Simulation summary

DFT (PBEsol) predicts that Ti$_{3}$SrBa$_{2}$O$_{9}$ (Cm) has a formation energy per atom of -3.20 eV atom⁻¹.
MS2 gives CuAu-ordered InGaSb2 (P-4m2) (remark: doubtful: it includes the strain energy of another functional's geometry) a formation energy per atom of -0.10 eV atom⁻¹.
DFT (PBEsol) predicts that Ru5Ni (P-3m1) has a formation energy per atom of 0.05 eV atom⁻¹.
DFT (PBEsol) predicts that Ag$_{8}$S (Immm) (initial space group Imm2) has a formation energy per atom of 0.19 eV atom⁻¹.
DFT (PBE) predicts that orthorhombic ZnSnN2 (Pna21) has a formation energy per atom of 0.06 eV atom⁻¹.
DFT (PBEsol) gives Bi$_{2}$GaTl (P4/mmm) a formation energy per atom of 0.06 eV atom⁻¹.
PET-MAD-S 1.6+D3(BJ) (machine-learned potential) predicts that ZnCdSSe (P3m1) has a formation energy per atom of -0.85 eV atom⁻¹.
r2SCAN meta-GGA predicts that NaSbO2 (R-3m) (remark: doubtful: it includes the strain energy of another functional's geometry) has a formation energy per atom of -1.30 eV atom⁻¹.